Calculated properties

Q: What does r²SCAN+rVV10 give for a wurtzite ZnO (11$\bar{2}$0) slab model (space group P63mc, 10 cation layers, no substrate) (surface loading of 3 H$_2$O for every 29 Å² of each face) (remark: not checked against measurements)?
A: The surface stress f along the 5.20 Å cell axis (f > 0 for tension) is -1.09 N/m, the transverse surface stress (90° to the 5.20 Å cell axis, tensile > 0) is 0.35 N/m and the absolute off-diagonal component of the surface stress tensor, with one axis along the 5.20 Å cell edge is 0.00 N/m.